First-principles data

HSE06 on r2SCAN geometries predicts that an In atom (bonded to 6 O; to 5 O without the defect; 3.50 Å from the defect) at an O vacancy holding two H (charge +2; as one H on metal and a hydroxyl; the missing O was bonded to 4 In; nearest metals In at 1.9 Å, In at 2.0 Å, In at 2.4 Å, In at 2.6 Å and In at 3.3 Å) in amorphous In-Zn oxide (In:Zn = 2:1) (remark: such values missed their lab check, which had only other elements; a learned potential made the glass; includes a lasting rearrangement of the glass) has a ¹¹⁵In nuclear quadrupole coupling constant (C_Q) of -141 MHz.

DFT-r2SCAN predicts that an In atom (with a share of the trapped electrons; neighbours O at 2.12, 2.21, 2.22 and 2.34 Å; H at 2.11 Å; nearest metal Ga at 2.53 Å; 1.82 Å from the defect) at an O vacancy holding one H (charge -1; as H on metal; the missing O was bonded to 2 In and 1 Ga; nearest metals Ga at 1.7 Å, In at 1.8 Å, In at 2.2 Å, Ga at 3.1 Å and Ga at 3.4 Å) in amorphous 3:2:1 indium-gallium-zinc oxide (remark: such values missed their lab check, which had only other elements; a learned potential made the glass; it may ionize in a larger cell; metals trap two of the electrons, and in HSE06 such forms are almost never as stable as charge +1) has a ¹¹⁵In nuclear quadrupole coupling constant (C_Q) of -297 MHz and a quadrupolar asymmetry parameter ηQ of 0.68.

LAK on r2SCAN geometries gives an In atom (bonded to 6 O at 2.11 to 2.33 Å) in amorphous 10:1:1 indium-gallium-zinc oxide (pristine, quenched model 7) (remark: such values missed their lab check, which had only other elements; a learned potential made the glass) a ¹¹⁵In nuclear quadrupole coupling constant (C_Q) of 59 MHz.

LAK on r2SCAN geometries predicts that an In atom (bonded to 5 O; 2.63 Å from the defect) at interstitial H (charge +1; as a hydroxyl; nearest metals Ga at 2.4 Å, In at 2.6 Å, Ga at 2.9 Å, In at 2.9 Å and In at 3.1 Å) in indium gallium oxide (amorphous, 2 In per 1 Ga) (remark: such values missed their lab check, which had only other elements; a learned potential made the glass) has a ¹¹⁵In nuclear quadrupole coupling constant (C_Q) of -201 MHz.

HSE06 on r2SCAN geometries gives an In atom (bonded to 5 O and 1 H; to 6 O without the defect; 2.03 Å from the defect) at an O vacancy holding two H (charge 0; as two H on metals; the missing O was bonded to 1 In, 2 Ga and 1 Zn; nearest metals Ga at 2.0 Å, Ga at 2.2 Å, In at 2.3 Å, Zn at 2.8 Å and Ga at 3.4 Å) in amorphous 2:3:1 indium-gallium-zinc oxide (remark: such values missed their lab check, which had only other elements; a learned potential made the glass) a ¹¹⁵In nuclear quadrupole coupling constant (C_Q) of 269 MHz.

LAK on r2SCAN geometries gives an In atom (bonded to 5 O; 3.30 Å from the defect) at interstitial H (charge -1; as a hydroxyl; nearest metals In at 2.6 Å, In at 2.7 Å, In at 2.8 Å, Zn at 3.2 Å and In at 3.2 Å) in amorphous 4:1:1 indium-gallium-zinc oxide (remark: such values missed their lab check, which had only other elements; a learned potential made the glass; it may ionize in a larger cell; metals trap two of the electrons, and in HSE06 such forms are almost never as stable as charge +1) a ¹¹⁵In nuclear quadrupole coupling constant (C_Q) of 326 MHz.

DFT-r2SCAN gives an In atom (bonded to 5 O; 2.22 Å from the defect) at an O vacancy (charge +2; the missing O was bonded to 3 In; nearest metals In at 2.2 Å, In at 2.3 Å, In at 2.4 Å, In at 3.1 Å and In at 3.2 Å) in amorphous In2O3 (remark: such values missed their lab check, which had only other elements; a learned potential made the glass) a ¹¹⁵In nuclear quadrupole coupling constant (C_Q) of -182 MHz and a quadrupolar asymmetry parameter ηQ of 0.74.

HSE06 on r2SCAN geometries predicts that an In atom (neighbours O at 2.15, 2.23, 2.33, 2.34, 2.51 and 2.56 Å; H at 1.73 Å; nearest metal Zn at 3.29 Å; 1.73 Å from the defect) at an O vacancy with one H 2.8 Å away (charge -1; as H on metal; the missing O was bonded to 3 In; the metals nearest to the vacant site are In at 1.5 Å, In at 1.9 Å, In at 2.3 Å, In at 2.8 Å and In at 3.4 Å) in amorphous In-Zn oxide (In:Zn = 5:1) (remark: such values missed their lab check, which had only other elements; a learned potential made the glass; metals trap two of the electrons, and in HSE06 such forms are almost never as stable as charge +1) has a ¹¹⁵In nuclear quadrupole coupling constant (C_Q) of -448 MHz and a quadrupolar asymmetry parameter ηQ of 0.28.